Simulation summary

## Ir(acac)(CO)2/O3/H2 thermal ALD process for Ir on Ir(211), doses: 10 Pa for 2 s then 100 Pa for 10 s then 100 Pa for 10 s, with 5 s purges, acac: acetylacetonate
a mean-field microkinetic model on optB88-vdW//rev-vdW-DF2 (worse than guessing on published processes) results
remark: this model missed its lab check; every site acts as a step edge in the model; the precursor already loosens a ligand as it lands; the model has no sink for the precursor's carbon, so any that stays limits growth; unlimited, CVD-like growth from an endless supply of gas, with solid C favoured
net growth per cycle of iridium at a deposition temperature of 300 °C: 6.9 atoms/nm²

## thermal ALD of IrSi on Si-terminated IrSi(011) (axes b < a < c) from Ir(EtCp)(cod), then SiCl4, then H2, doses: 10 Pa for 2 s then 100 Pa for 10 s then 100 Pa for 10 s, with 5 s purges, cod: 1,5-cyclooctadiene
a mean-field microkinetic model on optB88-vdW//rev-vdW-DF2 (worse than guessing on published processes) results
remark: this model missed its lab check; growth from the precursor alone may be false; the model has no sink for the precursor's carbon, so any that stays limits growth; no growth of IrSi; that may be false, as this functional puts deposition too far uphill
net growth per cycle of iridium at a deposition temperature of 100 °C: 0.00 atoms/nm²
net growth per cycle of silicon at a deposition temperature of 100 °C: 0.00 atoms/nm²